r2SCAN run on tetragonal Sr₂MnZn₃Ge₄ in P4̄m2, No. 115 finished: mean Bader basin volume (Sr) = 18.9 Å³, mean Bader basin volume (Mn) = 15.8 Å³, mean Bader basin volume (Zn) = 16.8 Å³, mean Bader basin volume (Ge) = 24.9 Å³
r2SCAN+U run on monoclinic Ag₂CuPt₂O₆ in C2/m, No. 12 finished: mean Bader basin volume (Ag) = 24.0 Å³, mean Bader basin volume (Cu) = 9.1 Å³, mean Bader basin volume (Pt) = 12.8 Å³, mean Bader basin volume (O) = 11.9 Å³
r2SCAN run on cubic BaTiO₃ finished: mean Bader basin volume (Ba) = 20.2 Å³, mean Bader basin volume (Ti) = 7.0 Å³, mean Bader basin volume (O) = 12.2 Å³
r2SCAN run on cubic HfVCr₄ in F4̄3m, No. 216 finished: mean Bader basin volume (Hf) = 13.4 Å³, mean Bader basin volume (V) = 11.8 Å³, mean Bader basin volume (Cr) = 13.9 Å³
r2SCAN run on tetragonal Sc₂NiAuC in P4/mmm, No. 123 finished: mean Bader basin volume (Sc) = 10.4 Å³, mean Bader basin volume (Ni) = 14.4 Å³, mean Bader basin volume (Au) = 28.6 Å³, mean Bader basin volume (C) = 12.8 Å³
r2SCAN run on monoclinic Fe₃PtAs₄ in Pm, No. 6 finished: mean Bader basin volume (Fe) = 11.0 Å³, mean Bader basin volume (Pt) = 18.3 Å³, mean Bader basin volume (As) = 17.9 Å³
r2SCAN run on tetragonal ScRh₄Al₃ in P4/mmm, No. 123 finished: mean Bader basin volume (Sc) = 9.0 Å³, mean Bader basin volume (Rh) = 21.3 Å³, mean Bader basin volume (Al) = 5.9 Å³
r2SCAN run on tetragonal Ta₄CrMn in P4/mmm, No. 123 finished: mean Bader basin volume (Ta) = 16.6 Å³, mean Bader basin volume (Cr) = 13.2 Å³, mean Bader basin volume (Mn) = 14.2 Å³
r2SCAN run on CaBe2(PO4)2 in P21/c finished: mean Bader basin volume (Ca) = 12.4 Å³, mean Bader basin volume (Be) = 1.3 Å³, mean Bader basin volume (P) = 2.7 Å³, mean Bader basin volume (O) = 15.2 Å³
r2SCAN run on rhombohedral YScMg₂Ag₄ in R3̄m, No. 166 finished: mean Bader basin volume (Y) = 15.9 Å³, mean Bader basin volume (Sc) = 12.0 Å³, mean Bader basin volume (Mg) = 6.9 Å³, mean Bader basin volume (Ag) = 29.6 Å³
r2SCAN run on tetragonal V₄FeRh in P4/mmm, No. 123 finished: mean Bader basin volume (V) = 11.5 Å³, mean Bader basin volume (Fe) = 14.9 Å³, mean Bader basin volume (Rh) = 18.3 Å³
r2SCAN run on orthorhombic Cu₃Ag in Pmmm, No. 47 finished: mean Bader basin volume (Cu) = 11.9 Å³, mean Bader basin volume (Ag) = 16.1 Å³